Calculated properties

S6 Ta3 Tc1 in P6_322; r2SCAN meta-GGA; formation energy: -1.16 eV/atom